Formula	System	Functional	Remark	Result
Ru_Ni substitutional defect at the interface between NiGe(001) and Ge(001)	1.03×10¹⁴ per cm²	HSE06	the contact is strongly strained; an idealized interface; the same calculation in r2SCAN failed its lab check	energy to move the impurity from the main interface site to the Ni site in the fifth NiGe atomic layer 0.00 eV; energy change on moving the impurity from the main interface site to the Ni site in the bulk of NiGe 0.36 eV
P_Si substitutional impurity at the PtSi(001)∥Si(001) interface	0.84×10¹⁴ per cm²	HSE06	an idealized interface; the same calculation in r2SCAN failed its lab check	energy change on moving the impurity from the main interface site to a substitutional site in the silicon interior 0.98 eV; dopant energy on the Si lattice site in the third Si atomic layer from the interface, relative to the primary interface site 0.15 eV; E(Si site, 2nd atomic layer of Si) − E(main interface site) 0.03 eV; E(Si site, 1st atomic layer of Si) − E(main interface site) 0.00 eV; energy change on moving the impurity from the main interface site to the Si site in the bulk of PtSi 2.02 eV
interfacial B impurity occupying the Al, Ga or In site in the In0.5Al0.5P-on-In0.5Ga0.5P(001) heterostructure	1.55×10¹⁴ per cm²	r²SCAN	-	energy change on moving the impurity from the main interface site to the Al site in the first atomic layer of In0.5Al0.5P 0.07 eV; energy change on moving the impurity from the main interface site to the In site in the bulk of In0.5Al0.5P 0.23 eV; energy change on moving the impurity from the main interface site to the Al site in the bulk of In0.5Al0.5P 0.09 eV
interfacial tellurium impurity on silicon lattice sites, TiSi(010) on Si(110)	1.59×10¹⁴ per cm²	r²SCAN	the contact is strongly strained; an idealized interface; this method failed its lab check	energy change on moving the impurity from the main interface site to a substitutional site in the silicon interior 2.53 eV; substitutional impurity energy in the fifth atomic plane of silicon, referenced to the principal interfacial site 2.45 eV; dopant energy on the Si lattice site in the third Si atomic layer from the interface, relative to the primary interface site 1.81 eV; E(Si site, 1st atomic layer of Si) − E(main interface site) 0.00 eV; energy change on moving the impurity from the main interface site to the Si site in the bulk of TiSi 2.85 eV
sulfur impurity on the Si site at the C49 TiSi2(021)/Si(110) interface	1.19×10¹⁴ per cm²	r²SCAN	another sort of site lies lower; the contact is strongly strained; an idealized interface; this method failed its lab check	ΔE(X_Si, layer 2 of C49-TiSi2), referenced to the main interface site 0.12 eV; ΔE (Si-substitutional, 4th atomic layer of C49-TiSi2, vs. main interface site) 0.00 eV; −E_seg for a dopant on the Si site in bulk C49-TiSi2, with E_seg = E(main interface site) − E(bulk) 1.37 eV
Sn substituting for Al or Ga at the Al0.25Ga0.75N/GaN(0001) interface	2.85×10¹⁴ per cm²	r²SCAN	-	energy change on moving the impurity from the main interface site to the Ga site in the bulk of GaN -0.03 eV; energy to move the impurity from the main interface site to the Ga site in the fifth GaN atomic layer -0.01 eV; energy on the Ga site in the third GaN atomic layer relative to the main interface site 0.00 eV; energy change on moving the impurity from the main interface site to the Ga site in the first atomic layer of GaN 0.04 eV; ΔE (substituting for Ga in Al0.25Ga0.75N atomic layer 2, relative to the main interface site) 0.06 eV; energy change on moving the impurity from the main interface site to the Al site in the bulk of Al0.25Ga0.75N 0.11 eV
Cl as an interstitial at the interface of Sc3Si5(11-20) on Si(001)	1.12×10¹⁴ per cm²	HSE06	another sort of site lies lower; a lone dopant may differ; an idealized interface; the same calculation in r2SCAN failed its lab check	energy of an interstitial in bulk Si relative to the main interface site 3.47 eV; energy change on moving from the main interface site to an interstitial site in the interface 0.00 eV; energy of the dopant on an interfacial Si site with respect to the main interface site -0.75 eV; ΔE (interstitial in Sc3Si5 interior minus main interface site) 1.60 eV
Ge substituting for Ga at the Al(001)/GaAs(001) interface, As-terminated	1.56×10¹⁴ per cm²	r²SCAN	an idealized interface; this method failed its lab check on Si and Ge	energy change on moving the impurity from the main interface site to the Ga site in the bulk of GaAs 0.61 eV; relative energy (Ga-site substitution in the 6th GaAs atomic layer vs. main interfacial site) 0.46 eV; energy difference ΔE when replacing Ga in the fourth GaAs atomic layer, measured from the main interface site 0.27 eV; ΔE (substituting for Ga in GaAs atomic layer 2, relative to the main interface site) 0.00 eV
Pt-doped TiC(111)/4H-SiC(000-1) interface (Pt on Ti site)	3.05×10¹⁴ per cm²	HSE06	a lone dopant may differ; an idealized interface; the same calculation in r2SCAN failed its lab check on Si and Ge	energy change on moving the impurity from the main interface site to the Ti site in the first atomic layer of TiC 0.00 eV; energy change on moving the impurity from the main interface site to the Ti site in the bulk of TiC 0.67 eV
Cd in place of Al, Ga or In at the interface of In0.5Al0.5As on In0.5Ga0.5As(001)	1.44×10¹⁴ per cm²	r²SCAN	-	energy change on moving the impurity from the main interface site to the Al site in the first atomic layer of In0.5Al0.5As 0.05 eV; energy change on moving the impurity from the main interface site to the In site in the bulk of In0.5Al0.5As 0.22 eV; energy change on moving the impurity from the main interface site to the Al site in the bulk of In0.5Al0.5As 0.11 eV
interfacial indium impurity on silicon lattice sites, MoSi2(001) on Si(110)	1.59×10¹⁴ per cm²	r²SCAN	the contact is strongly strained; an idealized interface; this method failed its lab check	energy change on moving the impurity from the main interface site to a substitutional site in the silicon interior 1.43 eV; substitutional impurity energy in the fifth atomic plane of silicon, referenced to the principal interfacial site 1.31 eV; E(Si site, 2nd atomic layer of Si) − E(main interface site) 0.92 eV; E(Si site, 1st atomic layer of Si) − E(main interface site) 0.00 eV; energy change on moving the impurity from the main interface site to the Si site in the first atomic layer of MoSi2 0.62 eV; energy change on moving the impurity from the main interface site to the Si site in the bulk of MoSi2 2.08 eV
Pt in place of Co at the interface of CoSi2(111) on Si(111), type A	1.95×10¹⁴ per cm²	HSE06	another sort of site lies lower; the contact is strongly strained; an idealized interface; the same calculation in r2SCAN failed its lab check	E(Si site, 2nd atomic layer of Si) − E(main interface site) 0.00 eV; ΔE (substituting for Co in CoSi2 atomic layer 2, relative to the main interface site) 0.00 eV; energy change on moving the impurity from the main interface site to the Co site in the bulk of CoSi2 -0.54 eV